First-principles data

Crystal  Space group  Case  Method  Remark  Quadrupole coupling eQVzz/h of ⁶⁹Ga [MHz]  Field-gradient asymmetry η  Net spin on the atom (in its Voronoi cell) [electrons]  Net s spin on the atom (in its PAW sphere) [electrons]  Net p spin on the atom (in its PAW sphere) [electrons]  Net d spin on the atom (in its PAW sphere) [electrons]
wurtzite GaN  P63mc  Ru on Ga's site, charge -1, spin 2, about Cs symmetry, nucleus: Ga with 4 N at 1.90 to 1.97 Å, 3.16 Å from the atom with the most spin, mean of 2 alike  HSE06 hybrid DFT  the ground state is unsure  -12.8  0.22  0.010  0.002  0.003  0.004
β-Ga2O3  C2/m  Re on Ga's site, charge +1, spin 3/2, on the Ga site with 6 O at a mean 2.00 Å, about Cs symmetry, nucleus: Ga with 4 O at 1.83 to 1.86 Å, 3.39 Å from the atom with the most spin, mean of 2 alike  HSE06 hybrid DFT  -  16.8  0.07  0.007  0.003  0.004  0.002